Simulation summary

## cubic scandium trialuminide (Al₃Sc) (Pm-3m, cubic), randomly distributed Zr_Sc substitutional defects, c = 12.0/100 per lattice site, or 48% relative to Sc sites only
PBEsol results
closest Zr···Zr contact: 4.06 angstrom
smallest separation between any zirconium atom and its nearest scandium neighbour: 4.06 angstrom
smallest separation between any zirconium atom and its nearest aluminum neighbour: 2.87 angstrom
closest Sc···Sc contact: 4.07 angstrom
smallest separation between any scandium atom and its nearest aluminum neighbour: 2.86 angstrom
closest Al···Al contact: 2.85 angstrom